Simulation summary

When a (110) slab of Tl2Se5 [C2/m] (t_film = 12.3 Å) is calculated with HSE06, the mean nearest-neighbour (NN) spacing is 2.579 angstrom, the height difference between the highest and lowest nuclei in the film is 10.56 angstrom and the separation of the closest pair of atoms is 2.351 angstrom.
We ran PBEsol on sulfur replacing arsenic (S_As) (site 4 of 4) in In6AlP3As4 [Cm] (sublattice concentration 1/12) and found that its substitutional energy is -1.2 eV.